First-principles data

Task: estimate the DFT (r2SCAN) result for an O atom (neighbours In at 2.10 Å (which has 5 O), In at 2.19 Å (6 O), In at 2.27 Å (6 O), In at 2.33 Å (6 O)) in amorphous oxide with a metal composition of In:Ga:Zn = 4:1:1 (sample 2, generated by quenching, no defect introduced) (remark: not checked against measurements; a learned potential made the glass).
Answer: O 1s binding energy shift without final-state effects, relative to the O average in the defect-free film 0.18 eV

Task: estimate the DFT (r2SCAN) result for F on O's site next to interstitial H in monoclinic HfO2 (P21/c) (charge -2, at a 4-fold site of O, C1 symmetry, local vibrational mode: the 3rd highest of 3).
Answer: harmonic vibrational frequency 975 cm-1

Task: estimate the RPBE on r2SCAN+rVV10 geometries result for an orthorhombic (Pca2_1) Hf₀.₅Zr₀.₅O₂(001) ferroelectric capacitor with Al(110) electrodes at zero bias (8 cation layers thick, ordered alloy, fcc Al strained to match the film, abrupt interfaces, single domain, polarization relative to cubic fluorite) (remark: the same calculation in HSE06 missed its lab check; the electrode is strained by up to 6.9%; an electrode reconstructed).
Answer: electron injection barrier at the electrode from which the polarization points away 0.90 eV, n-type Schottky barrier with polarisation pointing towards the interface 1.21 eV, p-type Schottky barrier with polarisation pointing away from the interface 3.26 eV and hole SBH at the interface on the head side of the polarization vector 2.96 eV

Task: estimate the CCSD(T)//ωB97X-D3(BJ) result for dissociative electron attachment to gas-phase InF₂Br yielding F⁻ and InFBr (remark: not checked against measurements).
Answer: thermodynamic energy threshold E_thr at 0 K 1.14 eV